First-principles data

We ran r2SCAN+rVV10 on CaMnI$_4$ (C2/m, monoclinic) and found that its calculated direct band gap is 2.60 eV. When TaMo2N2 (P63/mmc) is calculated with DFT (r2SCAN), the net magnetization is 0.0 μB/atom. We ran DFT (r2SCAN) on Lu$_2$Ag$_2$CdS$_5$ (C2/m, monoclinic) and found that its calculated energy band gap is 1.3 eV. We ran r2SCAN+rVV10 on USb$_2$O$_6$ (Cmc2$_1$, orthorhombic) and found that its net magnetization is 0.0 μB/atom.